{"formula": "TaNiGa", "sg": "No. 216", "xc": "TPSS", "remark": "doubtful: the gap is so narrow that the bands may be inverted", "reciprocal of the direction-averaged inverse hole effective mass [m_e]": 0.159}
{"formula": "Cu3ScIn2O6", "sg": "C2/m", "xc": "r²SCAN", "mean nearest-neighbour (NN) distance of indium for a coordination number of 6 [angstrom]": 2.186, "mean nearest-neighbour (NN) distance of scandium for a coordination number of 6 [angstrom]": 2.136}
{"formula": "Ca2Cd3Se4Te", "sg": "No. 8", "xc": "B1WC", "atomic volume [Å³ per atom]": 24.6}
{"formula": "Heusler LiIrGa2", "xc": "r²SCAN", "mean density of states in a window of roughly ±0.2 eV centred on E_F [states/eV per atom]": 0.355, "average Fermi velocity [10⁵ m/s]": 8.731, "orientationally averaged unscreened plasma frequency [eV]": 7.530, "direction-averaged ρλ [10⁻¹⁶ Ω m²]": 8.297}
{"formula": "Ca2Pt5AuAl4", "sg": "Cmmm", "xc": "GGA-PBEsol", "remark": "without LO-TO splitting", "top zone-centre optical mode [1/cm]": 425}
{"formula": "Na3TeF", "sg": "Pm-3m", "case": "at 6 GPa", "xc": "GGA-PBEsol", "remark": "without LO-TO splitting", "top zone-centre optical mode [1/cm]": 338}
{"formula": "Ba2Nb2O7", "sg": "C2/m", "xc": "r²SCAN", "remark": "without LO-TO splitting", "top zone-centre optical mode [1/cm]": 890}
{"formula": "Ga2Al2P3N", "sg": "No. 160", "xc": "GFN1-xTB (tight binding)", "atomic volume [Å³ per atom]": 19.7}